{"formula": "Ge", "sg": "P43212", "xc": "r²SCANh", "calculated energy band gap [eV]": 1.1}
{"formula": "Mg2HgS2Te", "sg": "Cm", "xc": "GGA-PBEsol", "remark": "without LO-TO splitting", "highest optical phonon frequency at Γ [1/cm]": 351}
{"formula": "Sr2HfSnO6 (strontium hafnium tin oxide)", "sg": "Fm-3m", "case": "at 10 GPa", "xc": "r²SCAN", "cell volume per atom [Å³/atom]": 13}
{"formula": "Ca3Hg3As2Sb", "sg": "P-62m", "xc": "GGA-PBEsol", "remark": "doubtful: the cell is unstable against strain in DFT", "G_VRH [GPa]": 6.08, "Young's modulus E in the Hill approximation [GPa]": 17.56, "stiffness matrix element C11 [GPa]": 65.88, "stiffness matrix element C12 [GPa]": 59.10, "stiffness matrix element C13 [GPa]": 31.88, "stiffness matrix element C33 [GPa]": 85.38}